RS-DDH run on ordered Al0.5Sc0.5N (C2/m), (100) plane strained biaxially by +1.5% finished: theoretical E_g (direct) = 2.377 eV